Simulation summary

With PBEsol with a finer k-mesh on r2SCAN+rVV10 geometries, we obtain for a w-Al0.67Sc0.33N(0001) capacitor (Mo(110) electrodes, shorted, V = 0) (8 cation planes thick, ordered alloy with zigzag chains of the rarer cation, bcc Mo strained to fit the film, single domain, with Y in place of all the outermost cations at its top interface, polarized toward the top interface) (remark: the same calculation in HSE06 missed its lab check; an interface reacted) an electron barrier (interface that the polarization points away from) of 0.80 eV, an electron barrier (interface that the polarization points toward) of 1.39 eV, a hole barrier (interface that the polarization points away from) of 2.08 eV and a hole barrier (interface that the polarization points toward) of 1.49 eV.

Calculations on a ferroelectric Pca2_1 Hf0.5Zr0.5O2(001) film sandwiched between O-terminated IrO2(100) electrodes under short-circuit conditions (8 cation planes thick, ordered alloy, rutile IrO2 strained to fit the film, abrupt single-domain model, polarization counted from cubic fluorite, with 1/2 O added and 1/2 H added for each outermost cation at its top interface, polarized toward the top interface) with RPBE on r2SCAN+rVV10 geometries (remark: the same calculation in HSE06 missed its lab check; sensitive to spin) yield an electron barrier (interface that the polarization points away from) of 3.21 eV, an electron barrier (interface that the polarization points toward) of 3.33 eV, a hole barrier (interface that the polarization points away from) of 0.97 eV and a hole barrier (interface that the polarization points toward) of 0.84 eV.

With RPBE on r2SCAN+rVV10 geometries, we obtain for the Au(001)/P4mm-KNbO3(001)/Au(001) junction in short circuit (16-cation-layer film, bottom/top termination NbO2/KO, fcc-Au strained to the film lattice, abrupt monodomain model, upward polarization obtained by spontaneous switching of the downward state) (remark: the same calculation in HSE06 missed its lab check; sensitive to the k-mesh; a band edge is near the Fermi level in r2SCAN+rVV10, so carriers may spill into the film) an electron barrier (interface that the polarization points away from) of 0.08 eV, an electron barrier (interface that the polarization points toward) of 1.28 eV, a hole barrier (interface that the polarization points away from) of 1.57 eV and a hole barrier (interface that the polarization points toward) of 0.37 eV.

With LDA on r2SCAN+rVV10 geometries, we obtain for the Pt(001)/P4mm-BaTiO3(001)/Pt(001) junction in short circuit (17-cation-plane film, TiO2-ended, fcc Pt epitaxially strained to the film, abrupt interfaces, one polar domain, outermost cation layer at the top interface 100 % Sn, positive bound charge at the top interface) (remark: the same calculation in HSE06 missed its lab check) an electron barrier (interface that the polarization points away from) of 0.33 eV, an electron barrier (interface that the polarization points toward) of 1.30 eV, a hole barrier (interface that the polarization points away from) of 1.46 eV and a hole barrier (interface that the polarization points toward) of 0.50 eV.